At the DFT (r2SCAN) level, Ca3LaRh4Sn8 (Cm) shows a density of states within about 0.4 eV of the Fermi level of 0.388 states/eV per atom and an energy of mixing from CaRhSn2 and LaRhSn2 in the Cmcm structure of 0.783 meV/atom.
According to hybrid DFT (HSE06), the point defect Ge$_{\mathrm{O}}$ in cupric oxide (CuO) (No. 131) (25% Ge) has a density of states within about 0.4 eV of the Fermi level of 0.015 states/eV per atom.
According to HSE12, the point defect Li$_{\mathrm{Ti}}$ (15-fold site) in pentatitanium trisilicide (Ti$_5$Si$_3$) (No. 193) (1 in 20) has a density of states within about 0.4 eV of the Fermi level of 0.340 states/eV per atom.
At the DFT-PBEsol level, the point defect Ir$_{\mathrm{In}}^{0}$ in Ir$_7$In (No. 225) (32-atom cell) shows a density of states within about 0.4 eV of the Fermi level of 0.855 states/eV per atom.
According to DFT (r2SCAN), the point defect Re$_{\mathrm{W}}$ in LuWO$_4$ (No. 13) (1 in 4) (remark: doubtful: the average over energy may be far from the value at the Fermi level itself, and can even change the other way) has a density of states within about 0.4 eV of the Fermi level of 0.150 states/eV per atom and a spin polarisation near the Fermi level of -72.88 %.
At the DFT (r2SCAN) level, the point defect Hf$_{\mathrm{Nb}}$ in NbNi$_2$ (No. 227) (1 in 8) shows a density of states within about 0.4 eV of the Fermi level of 0.966 states/eV per atom, a spin polarisation near the Fermi level of 6.82 % and a largest spin moment on one atom of 0.604 μB.
According to DFT-PBEsol, a neutral Sr vacancy (site 5 of 5) in Sr14CaMg (P4/mmm) (32-atom cell) has a density of states within about 0.4 eV of the Fermi level of 1.323 states/eV per atom.
According to DFT-PBEsol, LaGa$_6$ (No. 125) has a density of states within about 0.4 eV of the Fermi level of 0.228 states/eV per atom.